{"compound": "ordered Hf₀.₅Zr₀.₅O₂", "space_group": "No. 7", "system": "Ge_Hf, polar orthorhombic phase, Hf and Zr in alternate (001) planes, charge +1, spin 1/2, about C1 symmetry, nucleus: Ge with 6 O at 1.89 to 1.98 Å, part of the defect, 1.89 Å from the atom with the most spin", "method": "PBEsol on HSE06 geometries", "germanium-73 quadrupole coupling constant (QCC) [MHz]": -14.2, "Voronoi spin population of the atom [electrons]": -0.009}
{"compound": "α-quartz GeO₂", "system": "Hᵢ, charge 0, spin 1/2, about C1 symmetry, nucleus: Ge with 3 O at 1.78 to 1.82 Å, with the most spin", "method": "HSE06", "remark": "this charge is never the stable one; the sign means little, as η is near 1", "germanium-73 quadrupole coupling constant (QCC) [MHz]": 26.0, "ηQ": 0.95}
{"compound": "alpha-Al2O3", "space_group": "R-3c", "system": "Ge on Al's site next to a vacancy of O, charge 0, spin 1/2, about C1 symmetry, nucleus: Ge with 3 O at 1.95 to 2.20 Å, part of the defect and with the most spin", "method": "r2SCAN on HSE06 geometries", "germanium-73 quadrupole coupling constant (QCC) [MHz]": 55.9, "Voronoi spin population of the atom [electrons]": 0.254}
{"compound": "beta-N₄Si₃", "space_group": "No. 176", "system": "Ge_Si, charge -1, spin 1/2, about Cs symmetry, nucleus: Ge with 4 N at 1.88 to 1.92 Å, part of the defect and with the most spin", "method": "HSE06", "remark": "this charge is never the stable one", "germanium-73 quadrupole coupling constant (QCC) [MHz]": -24.3, "ηQ": 0.84, "Voronoi spin population of the atom [electrons]": 0.344, "site-projected net spin of s character (PAW sphere) [electrons]": 0.165, "p-orbital spin population in the atom's PAW sphere [electrons]": 0.071, "d contribution to the site's PAW-sphere spin magnetisation [electrons]": 0.019}
{"compound": "bixbyite In₂O₃", "system": "nearest-neighbor N_O–Ge_In pair, charge +3, spin 1/2, on the In site with 6 O at a mean 2.19 Å, about C1 symmetry, nucleus: Ge with 4 O at 1.84 to 1.93 Å and 1 N at 1.87 Å, part of the defect, 1.87 Å from the atom with the most spin", "method": "HSE06", "germanium-73 quadrupole coupling constant (QCC) [MHz]": -16.9, "ηQ": 0.71, "Voronoi spin population of the atom [electrons]": -0.003, "site-projected net spin of s character (PAW sphere) [electrons]": -0.006, "p-orbital spin population in the atom's PAW sphere [electrons]": -0.008, "d contribution to the site's PAW-sphere spin magnetisation [electrons]": 0.004}
{"compound": "AlN", "system": "Ge_N, charge +1, spin 1, about Cs symmetry, nucleus: Ge with 4 Al at 2.28 to 2.42 Å, part of the defect and with the most spin", "method": "PBEsol on HSE06 geometries", "germanium-73 quadrupole coupling constant (QCC) [MHz]": 129, "Voronoi spin population of the atom [electrons]": 0.859}
{"compound": "alpha-quartz O₂Si", "space_group": "No. 154", "system": "nearest-neighbor N_O–Ge_Si pair, charge +1, spin 1, about C1 symmetry, nucleus: Ge with 3 O at 1.70 to 1.71 Å and 1 N at 1.90 Å, part of the defect, 1.9 Å from the atom with the most spin", "method": "HSE06", "germanium-73 quadrupole coupling constant (QCC) [MHz]": -56.4, "ηQ": 0.02, "Voronoi spin population of the atom [electrons]": -0.004, "site-projected net spin of s character (PAW sphere) [electrons]": -0.007, "p-orbital spin population in the atom's PAW sphere [electrons]": -0.018, "d contribution to the site's PAW-sphere spin magnetisation [electrons]": 0.006}